Relaxed structures from a DFT study of the Σ5 (001) twist grain boundary in CsCl-type RhAl

They can include metastable forms and reference structures, such as a clean host or a free molecule. Learned potentials proposed many of the starting structures, and made any amorphous part.

The cleaved cell (5 Al and 5 Rh atoms, net moment 0.7 μB), relaxed in r2SCAN:
10
Lattice="2.8257 -0.9419 0 0.9419 2.8257 0 0 0 27.8927" pbc="T T F"
Rh 0.005 0.003 7.318
Al 1.889 0.945 8.588
Rh 0.005 0.003 10.186
Al 1.889 0.945 11.613
Rh 0.005 0.003 13.137
Al 1.889 0.945 14.623
Rh 0.005 0.003 16.117
Al 1.889 0.945 17.614
Rh 0.005 0.003 19.159
Al 1.889 0.945 20.575
